Calculated properties

| compound | system | method | remark | result |
|---|---|---|---|---|
| non-crystalline Ta2O5 with 4.7 surface OH groups per square nanometer | reaction [C2H5O]* + Hf(NMe2)4 → NMe2* + [C2H5O]Hf(NMe2)3 (Hf(NMe2)4 = tetrakis(dimethylamido)hafnium) at a full inhibitor layer of ethanol (bound by EtOH + OH* → C2H5O* + H2O; 4.7 per nm²), less one molecule per cell,, supercell area of 1.27 nm² | ωB97M-V//r2SCAN+rVV10 | not checked against measurements; in the adsorbed product the ligand only bridges to the surface; one patch of a glass that a learned potential made; the slab has a lower form | reaction energy to the adsorbed products, relative to the separated reactants -2.08 eV |
| gas-phase reaction Al(acac)(CH3)2 → Al(CH3C(O)CHC(CH2)O)(CH3) + CH4 | acac: acetylacetonate | rev-vdW-DF2//PBE0-D3(BJ) | the same calculation in ωB97M-V missed its lab check on main-group barriers | ΔH‡_298 (single step) 198.2 kJ mol⁻¹ |
| beta-MoNi4 | after r2SCAN structural relaxation | DFT-r2SCAN | - | mean Fermi velocity v_F 2.37 ×10⁵ m/s |
| gaseous IrCl2(NH2) | name: amidodichloroiridium | ωB97M-V//ωB97X-D3(BJ) | - | E(cation, optimized) − E(cation, neutral geometry) -0.13 eV; energy change on structural relaxation of the anion after vertical electron attachment -0.88 eV |